{"compound": "Hf5MnFe4(1 1 0)", "space_group": "P4/mmm", "system": "8.8 Å thick film", "method": "HSE06", "density of states within about 0.2 eV of the Fermi level [states/eV per atom]": 0.398, "spin polarisation near the Fermi level [%]": -0.32, "largest spin moment on one atom [μB]": 3.901}
{"compound": "YIrO5", "space_group": "C2/c", "method": "HSE06", "density of states within about 0.4 eV of the Fermi level [states/eV per atom]": 0.065}
{"compound": "Zr4RhGa(1 0 0)", "space_group": "I422", "system": "9.9 Å thick film", "method": "PBEsol", "calculated band gap [eV]": 0.00}
{"compound": "Nb3B4", "space_group": "C2/m", "system": "Ti dopant on a Nb site (7-fold site), 1-in-15 replacement", "method": "r2SCAN", "density of states within about 0.4 eV of the Fermi level [states/eV per atom]": 0.278}